| formula | case | method | remark | result |
|---|---|---|---|---|
| non-crystalline Si2N2O | reaction Si-N + HCl → Si-Cl + H-N of one molecule with one Si-N bond, at one 1.76 Å bond picked as typical, with the attacked Si bonded to 1 O and 3 N, and the leaving N to 3 Si at angles of 134° and 139° to the bond | r²SCAN on r²SCAN+rVV10 geometries | barely checked against measurements; a learned potential made the glass; probably about 0.2 eV too low, to judge by coupled cluster on molecules | energy of the activated complex relative to the free gas and the bare glass 3.28 eV; ETS − E(lowest state of the molecule beside the bond) 0.60 eV |
| α-cristobalite SiO2(101) with 4.9 single silanols per nm² | etch step (*O)SiF2(CH3) + HF(g) + NH3(g) → *OH + NH3(g) + SiF3(CH3)(g) (HF breaking the last Si-O back bond, with NH3 as the proton's relay), 1.63 nm² cell | HSE06-D3(BJ)//r²SCAN+rVV10 | r2SCAN+rVV10 missed its lab check on barriers; a barrierless path may exist; a higher saddle may lie on the way; the saddle covers only a later part of the step | saddle-point energy relative to the separated-reactant asymptote -0.88 eV |
| non-crystalline Si4O5N2 | reaction Si-O + H2 → Si-H + H-O of one molecule with one Si-O bond, at one 1.65 Å bond picked for a low transition state and for a low product, with the attacked Si bonded to 2 O and 2 N, and the leaving O to 2 Si at an angle of 91° to the bond | r²SCAN on r²SCAN+rVV10 geometries | barely checked against measurements; a learned potential made the glass; other bonds change too; probably about 0.2 eV too low, to judge by coupled cluster on molecules | energy of the activated complex relative to the free gas and the bare glass 1.45 eV; ETS − E(lowest state of the molecule beside the bond) 0.81 eV |
| non-crystalline La2Si2O7 | reaction La-O + NH3 → La-NH2 + H-O of one molecule with one La-O bond, lowest found in a search over such bonds | rev-vdW-DF2 on r²SCAN+rVV10 geometries | barely checked against measurements; a learned potential made the glass; probably about 0.2 eV too low, to judge by coupled cluster on molecules; the search is unsure in glasses with a metal; the attacked bond doesn't fully break | energy of the activated complex relative to the free gas and the bare glass 0.04 eV |